Computed values

formula & system & method & remark & result \\
\hline
non-crystalline HfO₂ carrying 6.7 OH per nm² of surface & surface Hf atom (bonded to 6 O, and to Cl of the adsorbate; 3.2 Å below the adsorbate-free surface's top heavy atom) beside intact adsorbed MoOCl4, coverage 0.84 per nm² & r²SCAN ΔSCF on r²SCAN+rVV10 geometries & its lab check passed, but had no case like this; one small patch, and a learned potential made the glass; at best metastable, as a reacted form is lower; a bond of the surface opens; less sure for a transition metal in a compound & core-level Hf 4f7/2 binding-energy shift (relative to the substrate's own line) 0.58 eV; initial-state part of the Hf 4f7/2 shift (relative to the substrate's own line) 0.67 eV; final-state (screening) part of the Hf 4f7/2 shift (relative to the substrate's own line) -0.09 eV \\
a-SiO₂ (4.1 F/nm²) & Hf atom (bonded to 4 Cl, and to F of the surface) of intact adsorbed HfCl4, coverage 0.69 per nm² & HSE06 ΔSCF on r²SCAN+rVV10 geometries & not checked against measurements; one small patch, and a learned potential made the glass; the surface is metastable, as it has a lower form; less sure for a transition metal in a compound & core-level Hf 4f7/2 binding-energy shift (relative to Hf bonded to 4 Cl in gaseous HfCl4) -0.62 eV \\
clean W(110) surface & Hf atom (bonded to 4 O, and to W of the surface) of intact adsorbed Hf(OMe)4, coverage 0.88 per nm² & PBEsol ΔSCF on r²SCAN+rVV10 geometries & not checked against measurements; less sure for a transition metal in a compound & core-level Hf 4f7/2 binding-energy shift (relative to Hf bonded to 4 O in gaseous Hf(OMe)4, after adding the adsorbate-free surface's work function) -1.41 eV \\
clean Rh(111) surface & Hf atom (bonded to 4 N, and to 3 Rh of the surface) of intact adsorbed Hf(NMe2)4, coverage 1.01 per nm² & RPBE ΔSCF on r²SCAN+rVV10 geometries & not checked against measurements; less sure for a transition metal in a compound & core-level Hf 4f7/2 binding-energy shift (relative to Hf bonded to 4 N in gaseous Hf(NMe2)4, after adding the adsorbate-free surface's work function) -0.01 eV \\
bare (101̄0) face of AlN & Hf atom (bonded to 4 Cl, and to 2 N of the surface) of intact adsorbed HfCl4, coverage 1.08 per nm² & r²SCAN ΔSCF on r²SCAN+rVV10 geometries & not checked against measurements; less sure, as electrons probably drifted into a level that the hole pulls down; less sure for a transition metal in a compound & core-level Hf 4f7/2 binding-energy shift (relative to Hf bonded to 4 Cl in gaseous HfCl4) -1.92 eV; final-state (screening) part of the Hf 4f7/2 shift (relative to Hf bonded to 4 Cl in gaseous HfCl4) -1.65 eV \\
bare Mo(110) & Hf atom (bonded to 4 Br, and to 4 Mo of the surface) of intact adsorbed HfBr4, coverage 0.89 per nm² & PBEsol ΔSCF on r²SCAN+rVV10 geometries & not checked against measurements; partly dissociated, with a bond stretched by over 18%; less sure for a transition metal in a compound & core-level Hf 4f7/2 binding-energy shift (relative to Hf bonded to 4 Br in gaseous HfBr4, after adding the adsorbate-free surface's work function) -3.65 eV \\